Fe3Ba5F19 (I4/m, tetragonal)
functional: r2SCAN+U
net magnetic moment: 0.0 μB per atom

PtRhMn6 (P4/mmm, tetragonal)
functional: r2SCAN
sizes of spin moments (with spin-orbit coupling, Rh): 0.16 μB
net spin moment (with spin-orbit coupling): 7.08 μB per formula unit